Task: estimate the PBE result for monoclinic MgZn$_{3}$Sn$_{2}$Si$_{2}$N$_{8}$ in C2, monoclinic (uniaxial [100] strain of +1.2%).
Answer: effective mass of electrons 0.19 mₑ